Calculations on a neutral interstitial hydrogen atom (H(i)) in Mg3Sc4Ru intermetallic (P4/mmm) (32-atom cell) with r2SCAN+SOC yield a DOS near E_F (about ±0.4 eV) of 0.715 states/eV per atom.

With r2SCAN+rVV10, we obtain for gallium at the zinc position (GaZn) in BaNi3Zn2 intermetallic (P6/mmm) (25% Ga) a DOS near E_F (about ±0.4 eV) of 0.477 states/eV per atom.